Calculated properties

B$_{7}$N$_{4}$P$_{3}$ in R3m, -1.5% biaxial strain in the (0001) plane / PBEsol / density of electronic states g(E) within roughly 0.4 eV on either side of the Fermi level 0.064 states/eV per atom / strain energy 6.017 meV atom⁻¹ / direction-averaged in-plane stress σ$_{ip}$ (positive for tension) -7.933 GPa
W$_{3}$NbSe$_{8}$ in P$\bar{6}$m2, on the lattice of NbW3S8 / LDA (remark: doubtful) / density of electronic states g(E) within roughly 0.4 eV on either side of the Fermi level 0.236 states/eV per atom
orthorhombic Co$_{2}$Si, no spin / PBE / density of electronic states g(E) within roughly 0.4 eV on either side of the Fermi level 1.039 states/eV per atom / E − E(FM start) 5.01 meV per Co atom
Au4Ag5Sn3 in P3m1 / PBE / density of electronic states g(E) within roughly 0.4 eV on either side of the Fermi level 0.240 states/eV per atom